Computed values

* ordered GeSe0.75S0.25 [P-1], Ga-on-Ge substitution, an ordered alloy, on the 2i site with 1 S + 2 Se neighbours at a mean 2.53 Å: r2SCAN+rVV10 with HSE06 band edges (remark: a charge may not be stable; this method missed its lab check) transition level above valence band (+1/0) 0.29 eV, transition level below conduction band (+1/0) 1.16 eV, transition level above valence band (0/-1) 0.48 eV, transition level below conduction band (0/-1) 0.98 eV
* zinc-blende gallium(III) phosphide [F-43m], Re-on-Ga substitution, net spin 1 μB at charge +1 and 0 μB at charge 0: DD-r2SCAN transition level above valence band (+1/0) 0.42 eV, transition level below conduction band (+1/0) 1.93 eV
* GaAl7N8 [Cm], vanadium (V, which isn't a vacancy) on Ga's site, an ordered alloy: DD-RSH-CAM (remark: less sure for a partly filled d or f shell; this method missed its lab check) transition level above valence band (+2/+1) 1.33 eV, transition level below conduction band (+2/+1) 4.66 eV, transition level above valence band (+1/0) 2.32 eV, transition level below conduction band (+1/0) 3.67 eV, transition level above valence band (0/-1) 5.18 eV, transition level below conduction band (0/-1) 0.80 eV
* monoclinic zirconium dioxide [P21/c], Mn-on-Zr substitution, net spin 3 μB at charge 0 and 4 μB at charge -1: HSE06 transition level above valence band (0/-1) 1.88 eV, transition level below conduction band (0/-1) 3.41 eV
* polar orthorhombic hafnia [Pca21], pair made of a Mg-on-Hf substitution and a Ta-on-Hf substitution, in its lowest form at each charge: r2SCAN (remark: its two charges lie on unlike sites or axes; not checked against measurements) transition level above valence band (-1/-2) 4.27 eV, pressure coefficient of the transition level's height above the valence band (-1/-2) 20 meV/GPa, pressure coefficient of the transition level's depth below the conduction band (-1/-2) -9 meV/GPa
* cubic Sc2O3 [Ia-3], Ir on Sc's site, on the 8a site with 6 O neighbours at a mean 2.12 Å: G0W0 from r2SCAN + r2SCAN relaxation energies (remark: spin-orbit coupling matters here, and is left out; less sure for a partly filled d or f shell; an unsure finite-size correction; the host's gap may be too narrow; not converged with the cell's size; not checked against measurements) transition level above valence band (-3/-4) 5.09 eV
* ordered Ga0.5Al0.5Sb [P-4m2], As-on-Al substitution, an ordered alloy: DD-RSH-CAM (remark: spin-orbit coupling matters here, and is left out) transition level above valence band (+1/0) 0.60 eV, transition level below conduction band (+1/0) 0.56 eV
* interstitial Co in amorphous TiSi2O6, mean over cells' lowest sites: HSE06 on r2SCAN geometries (remark: not checked against measurements; a learned potential made the glass) transition level above valence band (+3/+2) 0.52 eV
* Sb substituting for Se in free-standing monolayer 1T-SnSe2: dielectric-dependent range-separated hybrid r2SCAN (remark: depends on the cell's size; one charge is never the lowest (negative U); such values missed their lab check) transition level above valence band (0/-1) 1.61 eV, transition level below conduction band (0/-1) 0.75 eV, transition level relative to the vacuum level (0/-1) -5.44 eV
* Ga7AlAs8 [F-43m], Cu on Al's site, an ordered alloy: DD-RSH-CAM (remark: spin-orbit coupling matters here, and is left out; less sure for a partly filled d or f shell; this method missed its lab check) transition level above valence band (-1/-2) 0.95 eV, transition level below conduction band (-1/-2) 0.76 eV
* Ge4SeS3 [P-1], interstitial Ti, an ordered alloy: r2SCAN+rVV10 with HSE06 band edges (remark: a lower state may be missing; less sure for a partly filled d or f shell; a charge may not be stable) transition level above valence band (+4/+3) 0.16 eV, transition level below conduction band (+4/+3) 1.46 eV, transition level above valence band (-1/-2) 1.38 eV, transition level below conduction band (-1/-2) 0.24 eV
* HfZrO4 [Pc], W on Hf's site next to interstitial H, net spin 2 μB at charge -1 and 1 μB at charge -2, in a metastable form at charge -2: HISS (remark: this method missed its lab check) transition level above valence band (-1/-2) 5.54 eV, transition level below conduction band (-1/-2) 0.95 eV
* Al8SbAs7 [F-43m], interstitial C, an ordered alloy: DD-RSH-CAM (remark: a charge may not be stable; a lower state may be missing; this method missed its lab check) transition level above valence band (-1/-2) 1.64 eV, transition level below conduction band (-1/-2) 0.14 eV
* interstitial Mo atom in normal-density a-SiO2 generated by bond switching, mean over cells' lowest sites: PBEsol on r2SCAN geometries (remark: not checked against measurements; the glass is a bond-switching model) transition level above valence band (+3/+2) 0.00 eV, transition level above valence band (+2/+1) 2.36 eV, transition level above valence band (+1/0) 2.92 eV
* low quartz (silicon dioxide), pair made of a P-on-Si substitution and a native O interstitial, net spin 1 μB at charge 0 and 0 μB at charge -1, in a metastable form at charge 0: r2SCAN (remark: this method missed its lab check) transition level above valence band (0/-1) 2.13 eV, transition level below conduction band (0/-1) 4.48 eV
* Pb on Se's site in free-standing monolayer 2H-MoSe2: r2SCAN+rVV10 (remark: such values missed their lab check) transition level above valence band (+1/0) 0.13 eV, transition level below conduction band (+1/0) 1.44 eV, transition level relative to the vacuum level (+1/0) -5.45 eV, transition level above valence band (0/-1) 1.21 eV, transition level below conduction band (0/-1) 0.36 eV, transition level relative to the vacuum level (0/-1) -4.37 eV
* diamond cubic Si [Fd-3m], Au on Si's site next to Bi on Si's site, net spin 3 μB at charge +1 and 2 μB at charge 0, in a metastable form at charge 0: HSE06 (remark: the spin is unsure) transition level above valence band (+1/0) 0.24 eV, transition level below conduction band (+1/0) 0.90 eV
* anatase titania [I41/amd], vanadium-on-Ti substitution, net spin 1 μB at charge +2 and 0 μB at charge +1: HSE06 (remark: the same atoms are lower as another defect; the host itself traps this carrier about as well) transition level above valence band (+2/+1) 0.69 eV, transition level below conduction band (+2/+1) 2.99 eV
* α-aluminum oxide [R-3c], pair made of a F-on-O substitution and an interstitial H atom, net spin 0 μB at charge +2 and 1 μB at charge +1, in a metastable form at charge +2: r2SCAN (remark: one charge is never the lowest (negative U); the pair isn't bound at some charges; this method missed its lab check) transition level above valence band (+2/+1) 4.73 eV, transition level below conduction band (+2/+1) 2.42 eV
* wurtzite AlN [P63mc], O on N's site next to interstitial H, net spin 0 μB at charge +2 and 1 μB at charge +1, in a metastable form at charge +2: DD-r2SCAN (remark: one charge is never the lowest (negative U); the pair isn't bound at some charges) transition level above valence band (+2/+1) 3.82 eV, transition level below conduction band (+2/+1) 2.83 eV
* zinc-blende cadmium sulphide, interstitial K atom: r2SCAN with HSE06 band edges + a hydrogenic model with r2SCAN's band mass (remark: a lower state may be missing) transition level above valence band (+1/0) 2.08 eV, transition level below conduction band (+1/0) 0.03 eV
* 4H-silicon carbide, pair made of a Be-on-Si substitution and a P-on-C substitution, in its lowest form at each charge: HSE06 (remark: the spin is unsure; not checked against measurements) transition level above valence band (+1/0) 0.19 eV, pressure coefficient of the transition level's height above the valence band (+1/0) 8 meV/GPa, pressure coefficient of the transition level's depth below the conduction band (+1/0) -6 meV/GPa
* zinc-blende indium(III) phosphide [F-43m], Ru-on-In substitution, in its lowest form at each charge: HSE06 transition level above valence band (+1/0) 0.86 eV, pressure coefficient of the transition level's height above the valence band (+1/0) -8 meV/GPa, pressure coefficient of the transition level's depth below the conduction band (+1/0) 96 meV/GPa
* zircon-type hafnium orthosilicate, Cu-on-Hf substitution: HSE06 (remark: less sure for a partly filled d or f shell; the host's gap may be too narrow; this method missed its lab check) transition level above valence band (+1/-1) 1.06 eV, transition level below conduction band (+1/-1) 6.18 eV, transition level above valence band (-1/-2) 1.57 eV, transition level below conduction band (-1/-2) 5.68 eV, transition level above valence band (-2/-3) 5.31 eV, transition level below conduction band (-2/-3) 1.94 eV
* an extra Be atom in fluorosilicate glass (SiOF) with 7% F, mean over cells' lowest sites: HSE06 on r2SCAN geometries (remark: not checked against measurements; the glass is a bond-switching model) transition level above valence band (+2/0) 3.74 eV
* ordered Mg0.125Zn0.875Se [F-43m], Ag-on-Mg substitution, an ordered alloy: HSE06 (remark: less sure for a partly filled d or f shell; a lower state may be missing; the host's gap may be too narrow) transition level above valence band (0/-1) 0.64 eV, transition level below conduction band (0/-1) 1.86 eV
* cubic boron phosphide, Br-on-P substitution: DD-RSH-CAM transition level above valence band (+2/+1) 0.92 eV, transition level below conduction band (+2/+1) 1.03 eV, transition level above valence band (+1/0) 1.42 eV, transition level below conduction band (+1/0) 0.53 eV
* 3R-MoS2 [R3m], I on S's site, on the 3a site with 3 Mo neighbours at a mean 2.40 Å: r2SCAN+rVV10 with HSE06 band edges (remark: this method missed its lab check) transition level above valence band (+1/0) 1.02 eV, transition level below conduction band (+1/0) 0.41 eV
* YAl3N4 [Cm], Ag-on-Al substitution, an ordered alloy, on the 2a site with 4 N neighbours at a mean 1.96 Å: HSE06 (remark: less sure for a partly filled d or f shell; the carriers may be the host's own; a charge may not be stable; the host's gap may be too narrow) transition level above valence band (+4/+3) 0.47 eV, transition level below conduction band (+4/+3) 3.26 eV
* hexagonal gallium(III) nitride, pair made of a Mg-on-Ga substitution and a Mg-on-Ga substitution, in its lowest form at each charge: HSE06 (remark: the pair may not be bound; not checked against measurements) transition level above valence band (-1/-2) 0.91 eV, pressure coefficient of the transition level's height above the valence band (-1/-2) -1 meV/GPa, pressure coefficient of the transition level's depth below the conduction band (-1/-2) 39 meV/GPa
* 1T-HfS2 [P-3m1], Ag on Hf's site: HSE06 (remark: less sure for a partly filled d or f shell) transition level above valence band (0/-1) 0.34 eV, transition level below conduction band (0/-1) 1.53 eV
* β-silicon nitride, pair made of a Mg-on-Si substitution and a Ti-on-Si substitution, net spin 1 μB at charge -1 and 0 μB at charge -2: DD-r2SCAN transition level above valence band (-1/-2) 1.91 eV, transition level below conduction band (-1/-2) 5.04 eV